Computed values

formula & space group & case & observed & functional & remark & result \\
\hline
B31 NiSi & - & (001) slab, 11.0 Å slab & - & vdW-DF2 & - & surface energy 1.4 J/m2 \\
Mg$_4$ScZn$_5$ & P4/mmm & (110) slab, 9.2 Å slab & - & PET-OMat-S (machine-learned potential) & doubtful: the cells may differ in a second way, such as a distortion that only some of them made, so their differences needn't come from the stated change & surface energy 0.7 J/m2 \\
monoclinic In$_2$Ge$_2$O$_7$ & - & - & band gap 4.43 eV & TM & - & calculated widest gap near the Fermi level 2.243 eV; calculated gap between filled and empty levels 2.243 eV \\
K$_2$C$_4$N$_4$IBr & C2/m & - & - & PET-MAD-S 1.6 (machine-learned potential) & - & volume 25 Å³/atom \\
Tl$_2$SeI$_4$ & I4/mmm & (101) slab, 5.9 Å slab & - & HISS & - & calculated smallest direct gap 2.715 eV \\
W$_2$FeB$_2$ & P4/mbm & Ni-on-Fe substitution, site fraction 1/6 & - & r2SCAN+rVV10 & - & substitution energy 0.0 eV \\
manganese tungsten oxide & Cmcm & neutral interstitial hydrogen atom, vs. pure elements, 36 atoms/cell & - & r2SCAN & not the ground state & formation energy 1.4 eV \\
In$_8$Te$_3$Se$_4$S & Pm & I-on-Te substitution (site 1 of 3), site fraction 1/6 & - & r2SCAN+D3(BJ) & - & lattice constant a 7.124 Å; lattice constant b 4.127 Å; lattice constant c 17.30 Å; mean distance from the doped site to its 3 nearest neighbours 3.063 Å; change in volume per atom 0.245 % \\
SnPt$_3$S$_8$ & P2/m & isolated sheet, thickness of 3 layers & - & HSE06+D3 & - & calculated band gap 2.1 eV \\
GeSb$_4$STe$_6$ & P-3m1 & Ti-on-Sb substitution (next to 6 Te), site fraction 1/16 & - & r2SCAN+rVV10 & doubtful: the run may have ended in a false, metastable or unconverged electronic or spin state & substitution energy -1.4 eV \\
MnFe$_2$Pt$_2$Ni$_5$ & P4mm & Ga-on-Ni substitution (site 5 of 5), 10% Ga-doped & - & PBEsol & - & density of states within about 0.4 eV of the Fermi level 1.107 states/eV per atom; spin polarisation near the Fermi level -32.24 %; net spin moment of the cell 23.41 μB; largest spin moment on one atom 3.166 μB \\
Mn$_6$Fe$_4$CoGe & Amm2 & - & - & optPBE-vdW & - & density of states within about 0.4 eV of the Fermi level 1.194 states/eV per atom; spin polarisation near the Fermi level 41.29 %; largest spin moment on one atom 1.931 μB \\
beta-W & - & substitutional Li (12-fold site), site fraction 1/32 & - & LDA & doubtful & substitution energy 1.8 eV \\
Ni3In & I4/mmm & (100) surface, 5.7 Å film & - & PBEsol & - & mean distance to the nearest neighbour 2.504 Å; distance between the film's outermost nuclei 4.184 Å; shortest distance between two atoms 2.452 Å \\
Ti4NiZn & P4/mmm & - & - & PET-OMat-S (machine-learned potential) & - & formation energy -0.2 eV/atom \\
Mn$_2$FeGe & F-43m & (110) slab, 4.0 Å slab & - & r2SCAN & doubtful & surface energy 1.1 J/m2 \\